Formula & Symmetry & Case & Method & Remark & Result \\
\hline
the aqueous cleavage of the Si-Si bond of SiH2(OH)-Si(SiH3)3 (a cluster model of silicon) by HF & - & 3 further explicit waters, etchant at 1 mol/L, associative path & LC-ωPBE-D3(BJ)/SMD//B3LYP-D4 & this method missed its lab check; the change with temperature is unreliable & decadic logarithm of the Eyring–Polanyi rate per bond in s⁻¹ at 80 °C with etchant at 1 mol dm⁻³ 1.3 \\
amorphous InGaZnO$_{4}$ surface with an OH density of 6.9 nm⁻² & - & reaction O-H* + O-SiCl3* → (O)2SiCl2* + HCl (later ligand exchange; following O-H* + SiCl4 → O-SiCl3* + HCl; the grafted Si is bonded to one O of the surface), 1.16 nm² cell & rev-vdW-DF2//r2SCAN+rVV10 & r2SCAN+rVV10 missed its lab check on barriers; may be largely strain; one patch of a glass that a learned potential made & E$_{a}$ 0.55 eV; E$_{a}$,rev (from adsorbed products) 0.79 eV \\
monoclinic ZrO2 & P21/c & Ru on Zr's site, net spin 0 μB at charge -2 and 1 μB at charge -3 & HISS & a lower electronic state was found; one charge is never the lowest (negative U); one vibration describes it poorly; the host also self-traps holes; from an extrapolated curve; such barriers missed their lab check, and real ones can be far lower & Marcus-theory energy barrier to hole capture, initial charge -3 1.22 eV \\
isolated neutral Mn–Cu diatomic system & - & lowest electronic state found, head-on collision, by centre-of-mass energy & scalar-relativistic PBE0 & not checked against measurements & minimum interatomic separation R$_{min}$ in a collision at 1000 eV 0.523 Å; minimum interatomic separation R$_{min}$ in a collision at 3000 eV 0.3695 Å \\
reaction MnH(CO)3⁺(g) → Mn(CO)3(g) + H⁺(g) & - & - & ωB97M-V//ωB97X-D3(BJ) & not checked against measurements; a ground state's spin is unsure & E$_{diss}$ at 0 K 9.32 eV \\
gaseous MoO2Cl2(py) & - & name: dichlorodioxo(pyridine)molybdenum & binary-encounter-Bethe (BEB) theory on Hartree-Fock orbitals with an ωB97M-V threshold & not checked against measurements; Hartree-Fock's electronic state may differ from DFT's & total electron ionization cross section at 100 eV 22.6 Å²; total electron ionization cross section at 200 eV 18.5 Å²; total electron ionization cross section at 500 eV 11.1 Å²; total electron ionization cross section at 1000 eV 6.82 Å² \\
amorphous SiO$_{2}$ surface with an OH density of 4.1 nm⁻² & - & tricarbonyl(1,3-cyclohexadiene)ruthenium adsorbed on a full inhibitor layer of bis(dimethylamino)dimethylsilane (bound by SiMe2(NMe2)2 + H* → SiC4H12N* + C2H7N; 2.1 per nm²), 1.45 nm² cell, gas at 10 Pa & transition-state theory on rev-vdW-DF2//r2SCAN+rVV10 & not checked against measurements; one patch of a glass that a learned potential made; the slab has a lower form; with estimated vibrations & log10 of the equilibrium fractional coverage by the intact molecule at 250 °C, ignoring reactions -8.4 \\
single Mg atom on freestanding 1H-MoTe$_{2}$ monolayer with one Te vacancy in the top Te layer & - & - & RPBE on r2SCAN+rVV10 geometries & the same calculation in r2SCAN+rVV10 missed its lab check & binding energy at the most stable site, relative to the free atom (positive = bound) 1.48 eV; transition-state energy for penetration relative to the free atom 1.48 eV; relative energy of the deepest site (zero: adatom on pristine sheet) -1.48 eV; energy difference between the penetration transition state and an adatom on the pristine sheet, positive if the transition state is higher 1.49 eV \\
dissociation of adsorbed NH$_{3}$ into adsorbed NH$_{2}$ and H on Br-precovered Mo(110) (3.6 Br atoms per nm²) & - & 1.12 nm² cell & r2SCAN+rVV10//rev-vdW-DF2 & the same calculation in rev-vdW-DF2 missed its lab check on clean surfaces' barriers & activation energy from the adsorbed reactant 0.75 eV; transition-state energy relative to the separately adsorbed products 1.61 eV; coverage-induced shift of the transition-state energy from its clean-surface value, both relative to the gas phase 0.00 eV \\
a 4-atom Co cluster on Si(111), with one CH3 on each top Si atom & - & - & r2SCAN+rVV10 & this method missed its lab check; reactions weren't searched for, so a lower one may exist & relative energy of the surface-bond-cleaving geometry versus the lowest-lying intact geometry -1.22 eV \\
BMe3 adsorbed on bare CoSi2(111), ending in a Si-Co-Si trilayer & - & coverage 0.91 per nm², intact & vdW-DF2 & not checked against measurements & adsorption energy, defined as E(adsorbate/surface) − E(surface) − E(free adsorbate) -0.36 eV \\
Ge dopant on the Al sublattice at the (21$\bar{3}$0)-plane 180° domain wall in wurtzite AlN & - & an IDB* with a kink every 2½ cells, whose step moves those kinks, charge +1, one defect per 82 Å² of wall & r2SCAN on r2SCAN+rVV10 geometries & not checked against measurements; uncorrected for its images' field, which can attract the wall & energy of attraction between the defect and the domain wall (negative if they repel) 0.005 eV; absolute difference in defect energy between the two domains 0.000 eV \\
amorphous TiO2 with 4.1 OH per nm² & - & reaction O-[C6H11]* + Ru(EtCp)2 → O-Ru(EtCp)* + [C6H11]EtCp (Ru(EtCp)2 = bis(ethylcyclopentadienyl)ruthenium) at a full inhibitor layer of 3-hexyne (bound by hexyne + H* → C6H11*; 2.7 per nm²), less one molecule per cell,, 1.46 nm² cell & HSE06-D3(BJ)//r2SCAN+rVV10 & not checked against measurements; one patch of a glass that a learned potential made & ΔE$_{rxn}$ (separated reactants → adsorbed products) 0.57 eV; overall reaction energy, separated reactants to separated products 1.96 eV \\
gas-phase ion-pair formation e⁻ + MgH(NEtMe) → Mg(NEtMe)⁺ (rearranged) + H⁻ + e⁻ & - & - & r2SCAN-D4//ωB97X-D3(BJ) & not checked against measurements & thermochemical threshold at 0 K 8.85 eV \\
gas-phase reaction Hf(NEtMe)4 + HF → HfF(NEtMe)3 + HNEtMe & - & - & transition-state theory on ωB97M-V//PBE0-D3(BJ) & not checked against measurements; the reactants first form a complex; a lower saddle may have been missed; the barrier from the reactants' complex may be much higher; at the collision or kT/h limit & log10 k$_{eff}$ (s⁻¹) per molecule at 100 Pa co-reactant pressure and 200 °C 6.9 \\
SiIOC(CH$_{3}$)(CHC(CH$_{3}$)(O))* → SiOC(CH$_{3}$)(CHC(CH$_{3}$)(O))* + I* on Co/Si-terminated CoSi(100) & - & - & harmonic transition-state theory on optB88-vdW//rev-vdW-DF2 & the same calculation in rev-vdW-DF2 missed its lab check on barriers; close to its periodic image, so may depend on the cell's size & log10 of the forward rate coefficient in s⁻¹ at 200 °C 5.4; log10 of the forward rate coefficient in s⁻¹ at 300 °C 6.7; log10 of the forward rate coefficient in s⁻¹ at 400 °C 7.6 \\
the reaction CH3C(C)CH2* → CH3C(C)CH* + H* on W(110) & - & - & rev-vdW-DF2 & this method missed its lab check & activation energy from the adsorbed reactant 0.40 eV \\
cyclo[C(CH$_{2}$CH$_{3}$)(Si)CHCHCHCH] on Ru/Si-terminated RuSi(110) in the CsCl structure type & - & - & r2SCAN+rVV10//rev-vdW-DF2 & the same calculation in rev-vdW-DF2 missed its lab check & reaction energy to form it from the gases CH$_{4}$, SiH$_{4}$ and H$_{2}$ 6.78 eV \\
a-InGaZnO (In:Ga:Zn = 4:2:3) & - & O atom (bonded to 1 In and 2 Zn; 3.91 Å from the defect) at an O vacancy holding one H (charge +1; as H on metal; the missing O was bonded to 2 In and 2 Zn; nearest metals In at 2.0 Å, Zn at 2.2 Å, In at 2.3 Å, Zn at 2.6 Å and In at 3.4 Å) & r2SCAN meta-GGA & such values missed their lab check; a learned potential made the glass & ¹⁷O quadrupolar coupling constant C_Q 4.90 MHz; EFG asymmetry parameter η 0.35 \\
amorphous In-Ga-Zn oxide (In:Ga:Zn = 1:2:1) & - & O atom (bonded to 2 In and 2 Ga at 1.84 to 2.28 Å), defect-free, quenched sample 1 & r2SCAN meta-GGA & such values missed their lab check; a learned potential made the glass & ¹⁷O quadrupolar coupling constant C_Q -1.85 MHz; EFG asymmetry parameter η 0.86 \\
NO/NiAl(110), clean surface & - & coverage 1.08 per nm², intact & r2SCAN+rVV10 & - & E$_{def}$,surf 0.68 eV; adsorbate strain energy (distortion/interaction analysis) 2.17 eV; E$_{int}$ between the deformed adsorbate and surface -4.90 eV; nonlocal dispersion component of E$_{ads}$ -0.18 eV; change in zero-point energy upon adsorption 0.04 eV; highest-frequency harmonic mode of the adsorbate 874 cm-1 \\
rhodium interstitial in amorphous Al$_{2}$O$_{3}$ & - & charge 0, mean over cells & HSE06 on r2SCAN geometries & not checked against measurements; a learned potential made the glass & activation barrier for moving 10 Å from the ground-state site 2.42 eV \\
Cu9S5 & R-3m & r2SCAN structure & r2SCAN meta-GGA & - & specific Sharvin conductance, (0001) plane 0.153 ×10¹⁵ S/m²; specific Sharvin conductance, (10$\bar{1}$0) plane 0.289 ×10¹⁵ S/m²; specific Sharvin conductance, (11$\bar{2}$0) plane 0.283 ×10¹⁵ S/m²; specific Sharvin conductance, (10$\bar{1}$1) plane 0.287 ×10¹⁵ S/m² \\
the first transition state in the aqueous cleavage of the Si-N bond of Si(NH2)2(OH)-NHSiH3 (a cluster model of silicon nitride) by HF with acetic acid & - & 3 further explicit waters, etchant at 1 mol/L, its parts already together, associative path; at this point: Si-F forms & ωB97M-V/SMD//B3LYP-D4 & - & Wiberg bond order (WBO) of the silicon–nitrogen bond to the leaving group 0.79; q$_{IAO}$(central Si) 1.81 e; net atomic charge of the leaving N from IAO population analysis -1.19 e; Wiberg index of the developing Si···F bond 0.14 \\
m-hafnium oxide & - & point defect $\mathrm{Cr_{Hf}}$, net spin 1 μB at charge +1 and 2 μB at charge 0 & DD-r2SCAN & - & ΔQ (+1/0) 3.17 amu^½ Å; largest atom displacement on changing charge state, +1/0 0.22 Å \\
rupture of the silicon–oxygen bond of the low-k organosilicate model compound Si(CH$_{3}$)(OH)$_{2}$-OH by the combined action of HF and H$_{3}$O⁺ in an aqueous medium & - & 3 further explicit waters, etchant at 1 mol/L, its parts already together, associative path & PBE0-D3(BJ)/SMD//B3LYP-D4 & this method missed its lab check; the change with temperature is unreliable & base-10 logarithm of the per-bond Eyring rate in s⁻¹ at 80 °C and a pre-associated etchant concentration of 1 mol L⁻¹ 1.3 \\
amorphous indium gallium oxide with an atomic In:Ga ratio of 3:1 & - & In atom (bonded to 6 O; 3.58 Å from the defect) at interstitial H (charge -1; as a hydroxyl; nearest metals In at 2.6 Å, Ga at 2.8 Å, Ga at 2.8 Å, In at 2.9 Å and Ga at 3.0 Å) & HSE06 on r2SCAN geometries & such values missed their lab check, which had only other elements; a learned potential made the glass; it may ionize in a larger cell; metals trap two of the electrons, and in HSE06 such forms are almost never as stable as charge +1 & C_Q (e²qQ/h) of ¹¹⁵In -288 MHz \\
amorphous In-Ga-Zn oxide (In:Ga:Zn = 3:1:2) & - & O atom (bonded to 2 Ga and 1 Zn; to 1 In and 2 Ga without the defect; 2.97 Å from the defect) at an O vacancy holding two H (charge +2; as one H on metal and a hydroxyl; the missing O was bonded to 1 In, 1 Ga and 2 Zn; nearest metals Zn at 1.7 Å, Ga at 2.0 Å, Zn at 2.1 Å, In at 3.0 Å and Ga at 3.4 Å) & HSE06 on r2SCAN geometries & such values missed their lab check; a learned potential made the glass; includes a lasting rearrangement of the glass & ¹⁷O quadrupolar coupling constant C_Q 5.24 MHz \\
CsCl-type ruthenium aluminide & - & point defect $\mathrm{Ga_{Al}}$ & RPBE & not checked against measurements & relaxation volume 0.6 Å³; dE_f/dε for biaxial strain in the (001) plane, tension positive -8 meV/%; strain derivative of the defect formation energy under uniaxial tension along [100] -3 meV/% \\
FSG (SiOF) with 7 at.% F (modeled as Si$_{36}$F$_{8}$O$_{68}$) & - & one Ne atom, at one cell's bottleneck, in a ring of 7 Si and 7 O atoms, centred 2.04 Å from the nearest atom of the undisturbed glass, closest contact Ne to O 2.49 Å, at the transition state & r2SCAN+rVV10 & the glass is a bond-switching model & highest harmonic vibrational wavenumber of the guest in the rigid glass 230 cm-1; harmonic vibrational frequency of the guest's 2nd highest mode with the glass atoms frozen 130 cm-1 \\
gaseous Ru(C6H6) & - & name: (benzene)ruthenium & ωB97M-V//ωB97X-D3(BJ) & - & Ru 4d character of the orbital vacated on vertical ionization 71 %; C 2p character of the orbital vacated on vertical ionization 26 %; r$_{rms}$ (ionized orbital, vertical ionization) 1.6 Å \\
a shorted capacitor of tetragonal (P4mm) BaTiO3 (001) between Au(001) electrodes & - & 17 cation planes thick, ending in TiO2, fcc Au strained to fit the film, abrupt single-domain model & TASK on r2SCAN+rVV10 geometries & the same calculation in HSE06 missed its lab check; sensitive to the k-mesh; carriers spilled into the film in r2SCAN+rVV10, so barriers and fields reflect a pinned band edge, not the interface & φ$_{Bn}$ at the interface where P points from the electrode into the film -0.03 eV; φ$_{Bn}$ at the interface where P points from the film into the electrode -0.25 eV; hole Schottky barrier height with polarization pointing away from the interface 2.63 eV; depth of the valence-band maximum below the electrode Fermi level (P toward the interface) 2.84 eV \\